Ti$_{2}$GeSi [No. 11], helium at an interstitial site (He$_{\mathrm{i}}$) by r²SCAN -> binding energy of one added He atom -3.62 eV, volume that one added He atom takes up 7.8 Å³, change of the cell's net moment with one He atom added 0.00 μB
Zr$_{6}$O$_{2}$N [No. 58], helium at an interstitial site (He$_{\mathrm{i}}$) by r²SCAN -> binding energy of one added He atom -2.47 eV, volume that one added He atom takes up 4.8 Å³, change of the cell's net moment with one He atom added 0.00 μB